Calculated properties

gaseous Zn(CH2tBu)Cl, name: chloro(neopentyl)zinc by binary-encounter-Bethe (BEB) theory on G0W0 levels//ωB97X-D3(BJ) (remark: not checked against measurements) → incident electron energy at maximum ionization cross section 76 eV
amorphous indium gallium zinc oxide with an atomic ratio of In:Ga:Zn = 5:1:6, O atom (bonded to 2 In and 2 Zn; 1.91 Å from the defect) at interstitial H (charge -1; as a hydroxyl; nearest metals Zn at 2.4 Å, In at 2.4 Å, Zn at 2.4 Å, In at 2.5 Å and Zn at 2.9 Å) by HSE06 on r2SCAN geometries (remark: such values missed their lab check; a learned potential made the glass; the structure isn't a minimum in HSE06; it may ionize in a larger cell; metals trap two of the electrons, and in HSE06 such forms are almost never as stable as charge +1) → ¹⁷O C_Q 4.25 MHz